TiGeAs [P4/nmm] / MACE-MPA-0 (machine-learned potential) / lowest optical phonon at the zone centre (negative if imaginary) 115.0 cm⁻¹
Hf2TiN2 [R3m], lattice fixed to that of Hf2ZrN2 / HSE06 hybrid DFT / calculated band gap 0.0 eV
CaEu3Sn8 [P-3m1] / DFT (PBEsol) / density 6.802 g/cm³ / mean distance to the nearest neighbour 3.002 Å / lattice constant a 9.129 Å / lattice constant c 4.890 Å / mean distance from Ca to its 6 nearest neighbours 3.189 Å / mean distance from Eu to its 6 nearest neighbours 3.220 Å
D022 NbGa3 / HSEsol / lowest optical phonon at the zone centre (negative if imaginary) 98.64 cm⁻¹
NaAsTi2O6 [C2/m] / MACE-MPA-0 (machine-learned potential) / shear modulus (Hill average) 35.12 GPa / Young's modulus (Hill average) 90.21 GPa / Poisson's ratio (Hill average) 0.284 / longitudinal speed of sound in a polycrystal 5.872 km/s / transverse speed of sound in a polycrystal 3.224 km/s / elastic Debye temperature 441.5 K
RbNbS3 [Cmc21] / r2SCAN-L (remark: doubtful: it includes the strain energy of another functional's geometry) / energy of formation -1.3 eV/atom
Ca2ZnRu2 [C2/m] / PET-OMat-S (machine-learned potential) / highest zone-centre vibration of the computed cell 273.1 cm⁻¹
CaZn3O4 [R3m] / DFT-LDA / calculated smallest direct gap 0.997 eV
Ca2CdBr6 [C2/m] / rVV10 / volume 31 Å³/atom
Hf2ZrSSe5 [P3m1], on the lattice of Hf2TiSSe5 / r2SCAN+D3(BJ) (remark: without LO-TO splitting) / top optical phonon 318 cm-1
BaCo2F6 [P-31m], +0.8% uniaxial deformation along [11-20] / HSE06 hybrid DFT / volume 16 Å³/atom
KSnH [Ama2], (001) biaxial strain, ε∥ = -3%, ε⊥ = 0 / DFT (PBEsol) / lowest optical phonon at the zone centre (negative if imaginary) 39.44 cm⁻¹